First-principles data

Crystal; System; Method; Result
B3-type ZnO with Cd at 16.7% cation-site occupancy; zero external stress, random alloy modelled by one Zn40Cd8O48 SQS; r2SCAN+rVV10; "effective coordination number of Zn 4.0; mean bond length of Zn 1.970 Å; effective coordination number of Cd 4.0; mean bond length of Cd 2.171 Å; effective coordination number of O 3.9; mean bond length of O 1.990 Å"
B3-type ZnO with Mg at 41.7% cation-site occupancy; zero external stress, random alloy modelled by one Zn28Mg20O48 SQS; r2SCAN+rVV10; "effective coordination number of Zn 4.0; mean bond length of Zn 1.972 Å; effective coordination number of Mg 4.0; mean bond length of Mg 1.960 Å; effective coordination number of O 4.0; mean bond length of O 1.967 Å"
w-ZnO with Na at 4.17% of the metal sites and charge-balancing vacancies at 2.08% of the O sites; zero external stress, random alloy modelled by one Zn46Na2O47 SQS; r2SCAN+rVV10; "effective coordination number of Zn 3.9; mean bond length of Zn 1.962 Å; effective coordination number of Na 3.5; mean bond length of Na 2.188 Å; effective coordination number of O 3.9; mean bond length of O 1.966 Å"
wurtzite ZnO; (0001) film at -1% biaxial strain; r2SCAN+rVV10; "effective coordination number of Zn 4.0; mean bond length of Zn 1.960 Å; effective coordination number of O 4.0; mean bond length of O 1.960 Å"
Ca-substituted ZnO in the rocksalt structure (Ca cation-site fraction 8.33%); zero external stress, random alloy modelled by one Zn44Ca4O48 SQS; r2SCAN+rVV10; "effective coordination number of Zn 5.9; mean bond length of Zn 2.134 Å; effective coordination number of Ca 6.0; mean bond length of Ca 2.269 Å; effective coordination number of O 5.9; mean bond length of O 2.142 Å"
zinc blende ZnO with uncompensated vacancies on 2.08% of the O sites; Zn48O47 supercell, zero stress; r2SCAN+rVV10; "effective coordination number of Zn 3.9; mean bond length of Zn 1.966 Å; effective coordination number of O 4.0; mean bond length of O 1.966 Å"
rock-salt ZnO co-doped with 8.33 at.% Li and 8.33 at.% Ga (cation basis); zero external stress, random alloy modelled by one Zn40Li4Ga4O48 SQS; r2SCAN+rVV10; "effective coordination number of Zn 5.9; mean bond length of Zn 2.119 Å; effective coordination number of Ga 6.0; mean bond length of Ga 2.009 Å; effective coordination number of Li 5.9; mean bond length of Li 2.163 Å"
aluminum-doped wurtzite ZnO (8.33% of the cation sites) with 4.17% compensating cation vacancies; zero external stress, random alloy modelled by one Zn42Al4O48 SQS; r2SCAN+rVV10; "effective coordination number of Zn 4.0; mean bond length of Zn 1.964 Å; effective coordination number of Al 3.9; mean bond length of Al 1.777 Å; effective coordination number of O 3.7; mean bond length of O 1.938 Å"
layered hexagonal Al0.67Sc0.33N alloyed with Zn and Ti (4.17% and 4.17% of the cation sublattice, respectively), flat layers imposed; zero external stress, random alloy modelled by one Al28Sc16Ti2Zn2N48 SQS; r2SCAN+rVV10; "effective coordination number of Zn 4.3; mean bond length of Zn 2.089 Å; effective coordination number of N 4.5; mean bond length of N 2.019 Å"
tin-doped zinc blende Zn0.67Mg0.33O, 2.08% of cation sites, with vacancy compensation on 2.08% of cation sites; zero external stress, random alloy modelled by one Zn30Mg16SnO48 SQS; r2SCAN+rVV10; "effective coordination number of Zn 4.0; mean bond length of Zn 1.970 Å; effective coordination number of Mg 4.0; mean bond length of Mg 1.956 Å; effective coordination number of Sn 4.0; mean bond length of Sn 1.965 Å"
wurtzite ZnO with 8.33% Li and 8.33% In on the cation sublattice; zero external stress, random alloy modelled by one Zn40Li4In4O48 SQS; r2SCAN+rVV10; "effective coordination number of Zn 3.9; mean bond length of Zn 1.966 Å; effective coordination number of Li 3.8; mean bond length of Li 1.966 Å; effective coordination number of In 4.1; mean bond length of In 2.068 Å"
Zn-doped, O-deficient tetragonal ZrO2 (P42/nmc) with Zn on 3.12% of cation sites and compensating vacancies on 1.56% of O sites; epitaxial constraint: polar phase (111), biaxial strain -2%, orientation of lowest energy for this phase, 1 SQS, Zr31ZnO63; r2SCAN+rVV10; "effective coordination number of Zn 3.8; mean bond length of Zn 1.990 Å; effective coordination number of Zr 6.6; mean bond length of Zr 2.146 Å; effective coordination number of O 3.3; mean bond length of O 2.143 Å"